Calculated properties

Calculations on the reaction Mo((CH3)3CN)2(N(CH3)2)2(g) + 6 (CH3)3CNH2(g) → Mo(s) + 12 CH3CH2CH3(g) + 5 N2(g) with rev-vdW-DF2 (remark: this method missed its lab check, putting depositions too far uphill) yield a reaction energy without zero-point or thermal corrections of -1.68 eV, a Gibbs free energy of reaction at 200 °C and 1 bar partial pressure of each gas of -9.82 eV, a Gibbs free energy of reaction at 300 °C and 1 bar partial pressure of each gas of -11.35 eV and a Gibbs free energy of reaction at 400 °C and 1 bar partial pressure of each gas of -12.86 eV.